BeIn2SiN4 (space group I-42m)
functional: AM05
conduction-band effective mass: 0.21 m_0

LaH2I (space group R-3m), sheet, 1 layer
functional: HSE06+D3
conduction-band effective mass: 1.03 m_0

Ca4Bi4O8I3Br (space group Cm)
functional: PBEsol
conduction-band effective mass: 0.61 m_0

PbBeMgGeP4 (space group I-4)
functional: r²SCAN
conduction-band effective mass: 0.34 m_0

Na4Ag2I5Cl (space group C2/m)
functional: PBEsol
conduction-band effective mass: 0.25 m_0

ZnCa4O5 (space group I4)
functional: r²SCAN
conduction-band effective mass: 0.43 m_0

FeOCl-type ZrNCl, 2D form, layer count 2
functional: r2SCAN+rVV10
conduction-band effective mass: 0.37 m_0

ZrSe2Cl2 (space group C2/m)
functional: LDA
conduction-band effective mass: 0.59 m_0

ZnPSeS2 (space group C2/m)
functional: mTASK
conduction-band effective mass: 0.41 m_0

AlGa3Sc2N6 (space group C2/m)
functional: HISS+SOC
conduction-band effective mass: 0.54 m_0

ordered Mg0.5Cd0.5Te0.25S0.75 (space group Cm)
functional: HSE06
conduction-band effective mass: 0.21 m_0

ZrGeO4 (space group I41/amd)
functional: r2SCAN+rVV10
conduction-band effective mass: 0.65 m_0